{"compound": "C4H6DyFO6", "space_group": "C2/m", "method": "r2SCAN+rVV10", "mean Bader charge (Dy) [e]": 2.34, "mean Bader charge (H) [e]": 0.27, "mean Bader charge (C) [e]": 1.10, "mean Bader charge (O) [e]": -1.26, "mean Bader charge (F) [e]": -0.80}
{"compound": "SrCoF₄ (strontium cobalt fluoride)", "space_group": "#88", "method": "r2SCAN+U", "mean Bader charge (Sr) [e]": 1.73, "mean Bader charge (Co) [e]": 1.52, "mean Bader charge (F) [e]": -0.81}